[r2SCAN meta-GGA] Ga7InZn12 [R-3m]: interband ε2 (0.5 eV) = 282, interband ε2 (0.75 eV) = 185, interband ε2 (1 eV) = 115, interband ε2 (1.25 eV) = 71, interband ε2 (1.5 eV) = 49, interband ε2 (2 eV) = 25
[r2SCAN+rVV10] NbK2Cl6 [P4/mnc]: energy above hull = 0.0 meV/atom, cohesive energy = 3.80 eV/atom, density = 2.69 g/cm³
[r2SCAN+U] NpNi2NaO6 [R3]: volume = 11.7 Å³ per atom
[r2SCAN meta-GGA] Rh14FeMg [P4/mmm]: nearest neighbours (Rh–Rh) = 2.66 Å, nearest neighbours (Fe–Rh) = 2.69 Å, nearest neighbours (Mg–Rh) = 2.69 Å
[r2SCAN meta-GGA] In2TaTi3 [P4/mmm]: states at the Fermi level per eV per atom of its element (Ti 3d) = 0.56, states at the Fermi level per eV per atom of its element (Ta 5d) = 0.46, states at the Fermi level per eV per atom of its element (In 5s) = 0.006, states at the Fermi level per eV per atom of its element (In 5p) = 0.11
[r2SCAN meta-GGA] Al2NiY2 [Immm]: nearest neighbours (Ni–Al) = 2.47 Å, nearest neighbours (Y–Al) = 3.11 Å
[r2SCAN+rVV10] Cu2NaRb3Cl8 [C2/m]: mean electron effective mass = 7.90 electron masses
[r2SCAN meta-GGA] Cm2SeF4 [R-3m]: electrons per atom (filled shells, F 2p) = 5.5, band centre from the valence band top (filled shells, F 2p) = -5.16 eV